DFT results

compound	space group	theory	K_0 [GPa]
Mg2AgLa	Fm-3m	PET-OMAD-S (machine-learned potential)	43
BAl2InSb2As2	Amm2	PET-OMAD-S (machine-learned potential)	59
NiRu3	Pm-3m	PET-OMat-S (machine-learned potential)	269
AlGaP2	P-4m2	LDA	87
Ga2Al2GeO8	C2/m	PBEsol	169
AgCuF4	P21/c	PET-MAD-S 1.6+D3(BJ) (machine-learned potential)	33
Bi4S3Te3	Cm	PET-MAD-S 1.6+D3(BJ) (machine-learned potential)	34
InGaAlN3	P3m1	PBE	156
Hf3ZrN4Cl4	Cm	SevenNet-l3i5+D3(BJ) (machine-learned potential)	59
TaNb5N6	P-62m	MACE-MPA-0 (machine-learned potential)	406
MgCdZn2S4	P3m1	PBEsol	67
Hf2Ta2WC5	Imm2	PET-MAD-S 1.6 (machine-learned potential)	258
Ti3Co3Si2Ge	P-6	MACE-MPA-0 (machine-learned potential)	186
W2GeSi3	Amm2	PBEsol	222
K3RbNi2O4	Amm2	SevenNet-0+D3(BJ) (machine-learned potential)	30
ZnPb3	Pm-3m	MACE-MPA-0 (machine-learned potential)	41